Calculated properties

| Crystal | Space group | Case | Theory | Remark | Result |
|---|---|---|---|---|---|
| Ni$_{2}$Sc$_{3}$ | P$\bar{1}$ | (1 $\bar{1}$ 0) face, spin polarisation off | r²SCAN | perhaps lowered by a distortion | surface energy σ 1.4 J m⁻² |
| Ta$_{2}$InSe$_{4}$ | P6$_{3}$/mmc | - | r²SCAN+rVV10 | - | total magnetic moment per atom 0.0 μ_B/atom |
| MnSr$_{2}$As$_{2}$ | Cmc2$_{1}$ | - | r²SCAN | - | D$_{calc}$ 4.52 g/cm^3; energy above the convex hull of competing phases 26 meV atom⁻¹; energy of cohesion 3.67 eV/atom |
| Hf2Ga3Al | Cmmm | neutral Hf vacancy, Hf-rich | r²SCAN | - | ΔE$_{f}$ 2.3 eV |
| PtTm$_{4}$Ge$_{3}$ | Pmm2 | - | r²SCAN | - | D$_{calc}$ 10.44 g/cm^3; energy above the convex hull of competing phases 30 meV atom⁻¹; density of states at the Fermi level 0.54 per eV per atom |
| In$_{7}$Mg$_{16}$YP$_{8}$N$_{32}$ | Cm | - | r²SCANh | - | total magnetic moment per atom 0.0 μ_B/atom |
| HfY$_{4}$N$_{5}$ | I4 | neutral nitrogen vacancy (VN), nitrogen-rich environment | r²SCAN | - | ΔE$_{f}$ 4.2 eV |
| Al$_{2}$Zr | Fd$\bar{3}$m | - | r²SCAN | - | mean atomic volume 18 Å³ per atom |
| BaSbF$_{5}$ | Pbcm | - | r²SCAN | - | shear modulus of elasticity 18 GPa; Young's modulus (Y) 45 GPa |
| FeBi$_{2}$O$_{6}$ | P321 | - | r²SCAN+U+rVV10 | - | mean atomic volume 13 Å³ per atom |
| Ag2SnTe2S | Cc | (010) surface | r²SCAN | - | surface energy σ 0.3 J m⁻² |
| Pd$_{5}$CuSe$_{8}$ | C2/m | (5 1 $\bar{2}$) face | r²SCAN | - | surface energy σ 0.4 J m⁻² |
| Sr3CaTi4O12 | C2 | - | r²SCAN+rVV10 | - | mean atomic volume 12 Å³ per atom |
| LaGe | Cmcm | - | r²SCAN | - | total magnetic moment per atom 0.0 μ_B/atom |
| WLa$_{6}$O$_{12}$ | R$\bar{3}$ | - | HSE | - | theoretical smallest direct gap 4.63 eV; theoretical band gap with SOC 4.49 eV |
| ReNb$_{2}$B$_{2}$ | P4/mbm | - | r²SCAN | - | shear modulus of elasticity 205 GPa; Young's modulus (Y) 501 GPa |
| MoW$_{3}$ | Fm$\bar{3}$m | (1 1 0) face | r²SCAN | - | surface energy σ 3.4 J m⁻² |
| Zn2Sn2Sb3P | C2 | - | HSE | - | theoretical smallest direct gap 0.64 eV |
| wurtz-stannite HgCu$_{2}$SiS$_{4}$ | - | - | the study of doping limits (r²SCAN+rVV10, against HSE06's band edges) | - | n-type Fermi-level pinning position below the conduction band edge 0.733 eV; E$_{F}$ − E$_{V}$ at the p-type doping limit 0.14 eV |
| LiGaGe-type BeLiSb | P6$_{3}$mc | - | HSE06+D3 | - | total magnetic moment per atom 0.0 μ_B/atom |
| AgSbTe | C2/m | - | r²SCAN+rVV10 | - | bulk elastic modulus 36 GPa |
| AlCo$_{4}$Zr | F$\bar{4}$3m | - | r²SCAN | - | formation energy E$_{f}$ of the most favorable swap defect between two different elements 0.22 eV |
| Ga$_{15}$AuSe$_{40}$ | P1 | - | r²SCAN+rVV10 | - | D$_{calc}$ 5.08 g/cm^3; energy above the convex hull of competing phases 39 meV atom⁻¹; energy of cohesion 3.24 eV/atom |
| Hf6Zn6N | Fd-3m | - | r²SCAN+rVV10 | - | elongation of the equilibrium crystal shape 1; flatness of the equilibrium crystal shape 1; weighted surface energy of the Wulff shape 2.18 J m⁻²; E$_{form}$ (5 nm NP) -0.306 eV/atom; ECS sphericity 0.97 |